Computed values

According to optB88-vdW, a neutral O monovacancy (V_O) (next to 2 Mg and 2 Ti) in magnesium titanate [No. 2] (30-atom cell, from the pure elements) (remark: doubtful: it includes the strain energy of another functional's geometry) has an E_form of 6.4 eV.
At the DFT-r2SCAN level, Rh3Zn2Zr(10-10) [No. 164] (7.5 Å film) shows a WF of 4.0 eV.